AuSeTe2Y4 (P2/m, monoclinic) was studied in r2SCAN+rVV10, where its Fermi-level DOS including spin-orbit effects equals 0.53 per eV per atom.